First-principles data

With rev-vdW-DF2, we obtain for the SiH₃N(CH₃)₂ adsorbate on the Si termination of NbSi₂(101̄2) with an existing CH₃ adlayer (7.8 CH₃ nm⁻²) (1.53 nm² surface supercell) (remark: the surface itself rearranges; may include a further rebuilding of the surface) a C–N bond length in the adsorbate of 1.46 angstrom, a N–Si bond length in the adsorbate of 1.73 angstrom and a largest Si-H bond length inside the adsorbate of 1.50 angstrom.